formula & symmetry & method & bulk modulus [GPa] \\
\hline
SnAl5Ca4Sr & P-6m2, hexagonal & DFT (r2SCAN) & 43 \\
RhMo2V5 & I4/mmm, tetragonal & DFT (r2SCAN) & 234 \\